First-principles data

Calculations on a free-standing (1̄11) slab of monoclinic (P21/c) HfO₂ with 6 cation layers (bare, doped with 2 In for Hf and 1 O vacancy per 44 Å² cell, dopants in the outermost cation layer) with r2SCAN+rVV10 (remark: not checked against measurements) yield a mean change on doping in the bond vectors of cation layer 1 (counted from the face near the dopants) of 0.40 Å, a mean change on doping in the bond vectors of cation layer 2 (counted from the face near the dopants) of 0.07 Å, a mean change on doping in the bond vectors of cation layer 3 (counted from the face near the dopants) of 0.02 Å, a mean change on doping in the bond vectors of cation layer 4 (counted from the face near the dopants) of 0.01 Å, a mean change on doping in the bond vectors of cation layer 5 (counted from the face near the dopants) of 0.01 Å and a mean change on doping in the bond vectors of cation layer 6 (counted from the face near the dopants) of 0.01 Å.

With r2SCAN+rVV10, we obtain for a free-standing 6-cation-layer (0001) slab of hexagonal P-3m1 La₂O₃ (indexed on a 3.9 × 3.9 × 6.1 Å cell, 2×2 cell, bare, doped with 2 N for O and 1 O vacancy per 53 Å² cell, dopants in the outermost cation layer) (remark: not checked against measurements) a mean change on doping in the bond vectors of cation layer 1 (counted from the face near the dopants) of 0.58 Å, a mean change on doping in the bond vectors of cation layer 2 (counted from the face near the dopants) of 0.13 Å, a mean change on doping in the bond vectors of cation layer 3 (counted from the face near the dopants) of 0.02 Å, a mean change on doping in the bond vectors of cation layer 4 (counted from the face near the dopants) of 0.01 Å, a mean change on doping in the bond vectors of cation layer 5 (counted from the face near the dopants) of 0.01 Å and a mean change on doping in the bond vectors of cation layer 6 (counted from the face near the dopants) of 0.01 Å.

With r2SCAN+rVV10, we obtain for a free-standing (1̄11) slab of monoclinic (P21/c) ZrO₂ with 6 cation layers (bare, doped with 2 Y for Zr and 1 O vacancy per 44 Å² cell, dopants in the middle layers) (remark: not checked against measurements) a mean change on doping in the bond vectors of cation layer 1 (counted from the surface, mean of both faces) of 0.09 Å, a mean change on doping in the bond vectors of cation layer 2 (counted from the surface, mean of both faces) of 0.14 Å and a mean change on doping in the bond vectors of cation layer 3 (counted from the surface, mean of both faces) of 0.27 Å.

Calculations on a free-standing (101) film of 6 cation layers cut from tetragonal (P42/nmc) HfO2 (indexed on a 3.6 × 3.6 × 5.2 Å cell, bare, doped with 2 Al for Hf and 1 O vacancy per 45 Å² cell, dopants in the second cation layer) with r2SCAN+rVV10 (remark: not checked against measurements; the doped film is only metastable) yield a mean change on doping in the bond vectors of cation layer 1 (counted from the face near the dopants) of 0.60 Å, a mean change on doping in the bond vectors of cation layer 2 (counted from the face near the dopants) of 0.61 Å, a mean change on doping in the bond vectors of cation layer 3 (counted from the face near the dopants) of 0.16 Å, a mean change on doping in the bond vectors of cation layer 4 (counted from the face near the dopants) of 0.04 Å, a mean change on doping in the bond vectors of cation layer 5 (counted from the face near the dopants) of 0.01 Å and a mean change on doping in the bond vectors of cation layer 6 (counted from the face near the dopants) of 0.01 Å.

Calculations on a free-standing (001) slab of monoclinic (P21/c) ZrO₂ with 6 cation layers (2×1 cell, bare, doped with 1 Be for Zr and 1 O vacancy per 54 Å² cell, dopants in the outermost cation layer) with r2SCAN+rVV10 (remark: not checked against measurements) yield a mean change on doping in the bond vectors of cation layer 1 (counted from the face near the dopants) of 0.50 Å, a mean change on doping in the bond vectors of cation layer 2 (counted from the face near the dopants) of 0.10 Å, a mean change on doping in the bond vectors of cation layer 3 (counted from the face near the dopants) of 0.03 Å, a mean change on doping in the bond vectors of cation layer 4 (counted from the face near the dopants) of 0.01 Å, a mean change on doping in the bond vectors of cation layer 5 (counted from the face near the dopants) of 0.01 Å and a mean change on doping in the bond vectors of cation layer 6 (counted from the face near the dopants) of 0.00 Å.

With r2SCAN+rVV10, we obtain for a slab model of the orthorhombic Pca21 ZrO₂ (001) surface (free-standing, 6 cation layers) (polar axis c, 1×2 cell, with 2 × (OH⁻ added on the positive face and H⁺ added on the negative face), doped with 1 Ta for Zr and 1 N for O per 53 Å² cell, dopants in the outermost cation layer at the polarization's negative face) (remark: not checked against measurements) a mean change on doping in the bond vectors of cation layer 1 (counted from the polarization's positive face) of 0.00 Å, a mean change on doping in the bond vectors of cation layer 2 (counted from the polarization's positive face) of 0.00 Å, a mean change on doping in the bond vectors of cation layer 3 (counted from the polarization's positive face) of 0.01 Å, a mean change on doping in the bond vectors of cation layer 4 (counted from the polarization's positive face) of 0.01 Å, a mean change on doping in the bond vectors of cation layer 5 (counted from the polarization's positive face) of 0.05 Å and a mean change on doping in the bond vectors of cation layer 6 (counted from the polarization's positive face) of 0.12 Å.

With r2SCAN+rVV10, we obtain for a t-HfO₂ (101) slab in vacuum (P42/nmc, 6 cation layers) (indexed on a 3.6 × 3.6 × 5.2 Å cell, bare, doped with 2 La for Hf and 1 O vacancy per 45 Å² cell, dopants in the outermost cation layer) (remark: not checked against measurements; the doped film is only metastable) a mean change on doping in the bond vectors of cation layer 1 (counted from the face near the dopants) of 0.47 Å, a mean change on doping in the bond vectors of cation layer 2 (counted from the face near the dopants) of 0.43 Å, a mean change on doping in the bond vectors of cation layer 3 (counted from the face near the dopants) of 0.11 Å, a mean change on doping in the bond vectors of cation layer 4 (counted from the face near the dopants) of 0.04 Å, a mean change on doping in the bond vectors of cation layer 5 (counted from the face near the dopants) of 0.01 Å and a mean change on doping in the bond vectors of cation layer 6 (counted from the face near the dopants) of 0.01 Å.

Calculations on a slab model of the orthorhombic Pca21 HfO₂ (111) surface (free-standing, 6 cation layers) (polar axis c, with 1 × (OH⁻ added on the positive face and H⁺ added on the negative face), doped with 2 Gd for Hf and 1 O vacancy per 45 Å² cell, dopants in the middle layers) with r2SCAN+rVV10 (remark: not checked against measurements; the doped film is only metastable) yield a mean change on doping in the bond vectors of cation layer 1 (counted from the polarization's positive face) of 0.03 Å, a mean change on doping in the bond vectors of cation layer 2 (counted from the polarization's positive face) of 0.13 Å, a mean change on doping in the bond vectors of cation layer 3 (counted from the polarization's positive face) of 0.62 Å, a mean change on doping in the bond vectors of cation layer 4 (counted from the polarization's positive face) of 0.67 Å, a mean change on doping in the bond vectors of cation layer 5 (counted from the polarization's positive face) of 0.27 Å and a mean change on doping in the bond vectors of cation layer 6 (counted from the polarization's positive face) of 0.08 Å.

Calculations on a t-ZrO₂ (101) slab in vacuum (P42/nmc, 6 cation layers) (indexed on a 3.6 × 3.6 × 5.2 Å cell, with 2 H2O taken up on each face, doped with 1 La for Zr and 1 interstitial H per 45 Å² cell, dopants in the outermost cation layer) with r2SCAN+rVV10 (remark: not checked against measurements; includes a lasting rearrangement of the host) yield a mean change on doping in the bond vectors of cation layer 1 (counted from the face near the dopants) of 0.39 Å, a mean change on doping in the bond vectors of cation layer 2 (counted from the face near the dopants) of 0.13 Å, a mean change on doping in the bond vectors of cation layer 3 (counted from the face near the dopants) of 0.05 Å, a mean change on doping in the bond vectors of cation layer 4 (counted from the face near the dopants) of 0.02 Å, a mean change on doping in the bond vectors of cation layer 5 (counted from the face near the dopants) of 0.01 Å and a mean change on doping in the bond vectors of cation layer 6 (counted from the face near the dopants) of 0.01 Å.

Calculations on a slab model of the orthorhombic Pca21 ZrO₂ (100) surface (free-standing, 6 cation layers) (polar axis c, 1×2 cell, bare, doped with 2 Lu for Zr and 1 O vacancy per 51 Å² cell, dopants in the second cation layer) with r2SCAN+rVV10 (remark: not checked against measurements; the doped film is only metastable) yield a mean change on doping in the bond vectors of cation layer 1 (counted from the face near the dopants) of 0.42 Å, a mean change on doping in the bond vectors of cation layer 2 (counted from the face near the dopants) of 0.35 Å, a mean change on doping in the bond vectors of cation layer 3 (counted from the face near the dopants) of 0.11 Å, a mean change on doping in the bond vectors of cation layer 4 (counted from the face near the dopants) of 0.04 Å, a mean change on doping in the bond vectors of cation layer 5 (counted from the face near the dopants) of 0.02 Å and a mean change on doping in the bond vectors of cation layer 6 (counted from the face near the dopants) of 0.01 Å.

Calculations on a free-standing (111) slab of monoclinic (P21/c) Hf₀.₅Zr₀.₅O₂ with 6 cation layers (Hf and Zr in alternate planes, bare, doped with 1 Ti for Hf per 49 Å² cell, dopants in the middle layers) with r2SCAN+rVV10 (remark: not checked against measurements) yield a mean change on doping in the bond vectors of cation layer 1 (counted from the surface, mean of both faces) of 0.01 Å, a mean change on doping in the bond vectors of cation layer 2 (counted from the surface, mean of both faces) of 0.03 Å and a mean change on doping in the bond vectors of cation layer 3 (counted from the surface, mean of both faces) of 0.05 Å.

Calculations on the 6-cation-layer free-standing (101̄0) slab of hexagonal wurtzite AlN (P63mc) (3×2 cell, bare, doped with 1 In for Al per 92 Å² cell, dopants in the outermost cation layer) with r2SCAN+rVV10 (remark: not checked against measurements) yield a mean change on doping in the bond vectors of cation layer 1 (counted from the face near the dopants) of 0.07 Å, a mean change on doping in the bond vectors of cation layer 2 (counted from the face near the dopants) of 0.02 Å, a mean change on doping in the bond vectors of cation layer 3 (counted from the face near the dopants) of 0.00 Å, a mean change on doping in the bond vectors of cation layer 4 (counted from the face near the dopants) of 0.00 Å, a mean change on doping in the bond vectors of cation layer 5 (counted from the face near the dopants) of 0.00 Å and a mean change on doping in the bond vectors of cation layer 6 (counted from the face near the dopants) of 0.00 Å.